DFT results

| formula | space group | method | AMSET input longitudinal modulus [GPa] |
|---|---|---|---|
| stannite Cu2ZnSiTe4 | I-42m, No. 121 | strained cells' stresses (r²SCAN) | 94 |